When I4/mmm Ca4P2O(001) deposited on C2/c GdNbO4(110) is calculated with r²SCAN+rVV10, the work of interfacial separation is 1.27 J/m², the smallest cross-interface atomic separation is 2.25 Å and the dipole-induced potential shift at the interface is 2.21 eV. We ran r²SCAN+rVV10 on Amm2 BaTiO3(100) on I41/a BaWO4(001) and found that its work of interfacial separation is 1.17 J/m², its smallest cross-interface atomic separation is 2.17 Å and its dipole-induced potential shift at the interface is 0.764 eV. When Sc3In on amorphous Al2O3 is calculated with r2SCAN meta-GGA (remark: a learned potential made the glass), the work function of the separated electrode is 3.12 eV and the work of separation W_sep without relaxation is 3.24 J/m². We ran r²SCAN+rVV10 with HSE06 band edges on P-4m2 InGaSb2(100) [zincblende (110)] on R-3m LiRhO2(10-14) and found that its valence band offset of InGaSb2 with respect to LiRhO2 is 0.995 eV and its conduction band offset of InGaSb2 with respect to LiRhO2 is -2.27 eV. We ran r²SCAN+rVV10 on R32 Ni3S2(10-11) deposited on Fm-3m TiN(100) and found that its work of interfacial separation is 1.28 J/m², its smallest cross-interface atomic separation is 1.88 Å and its junction contact potential is 1.89 eV. We ran r²SCAN+rVV10 with HSE06 band edges on the Ia-3 Gd2O3(110)/F-43m InP(110) interface (remark: 4f levels left out) and found that its valence band offset of Gd2O3 with respect to InP is -1.89 eV and its conduction band offset of Gd2O3 with respect to InP is 2.12 eV. We ran r2SCAN meta-GGA on HfTa3C4 (Pm-3m) and found that its V/N is 11.4 A^3/atom. When P6_3/mmc Nb4AlC3(0001) deposited on Fm-3m GeTe(111) is calculated with r²SCAN+rVV10, the smallest cross-interface atomic separation is 2.68 Å and the dipole-induced potential shift at the interface is 0.371 eV. We ran HSE06 + spin-orbit coupling on the Al0.3125In0.6875As/GaSb0.75As0.25 heterojunction on InP(110) and found that its conduction band offset of GaSb0.75As0.25 with respect to Al0.3125In0.6875As is 0.364 eV, its valence band offset of Al0.3125In0.6875As with respect to GaSb0.75As0.25 is -0.720 eV, its calculated E_g(Al0.3125In0.6875As) is 1.02 eV and its calculated E_g(GaSb0.75As0.25) is 0.669 eV. When I4/mmm NbGa3(112) deposited on P-31m CaSb2O6(10-12) is calculated with r²SCAN+rVV10, the smallest cross-interface atomic separation is 1.94 Å and the dipole-induced potential shift at the interface is -0.208 eV. We ran r²SCAN+rVV10 with HSE06 band edges on Im-3m Na(100) on Fm-3m RbH(100) (remark: this method failed a lab check: a barrier's change between two metals on one substrate) and found that its electron barrier height is 0.972 eV and its hole barrier height is 2.93 eV. We ran r²SCAN+rVV10 on ZrSe2/PtSeS bilayer and found that its E_b is 14.5 meV/Å², its d_interlayer is 3.34 Å and its interface dipole (ID) is -0.0210 eV. We ran r²SCAN+rVV10 with HSE06 band edges on the Cmce Bi2TeO6(010)/P-4m2 Si3Ge(110) [diamond structure (100)] interface, fit 2 and found that its conduction band offset of Bi2TeO6 with respect to Si3Ge is 0.230 eV. We ran r²SCAN+rVV10 on P6_3/mmc NbSe2(0001) deposited on Fm-3m BaF2(110) (remark: this method failed a lab check: work of separation) and found that its work of interfacial separation is 0.261 J/m². When the Pn-3m Cu2O(111)/P6_3/mmc WSe2(0001) interface is calculated with r²SCAN+rVV10 with HSE06 band edges, the valence band offset of Cu2O with respect to WSe2 is -0.111 eV and the conduction band offset of Cu2O with respect to WSe2 is 0.425 eV. When the P-3m1 Li2CeP2(10-11)/Pnnm In4Se3(100) interface is calculated with r²SCAN+rVV10 with HSE06 band edges, the valence band offset of Li2CeP2 with respect to In4Se3 is -0.415 eV and the conduction band offset of Li2CeP2 with respect to In4Se3 is 0.397 eV.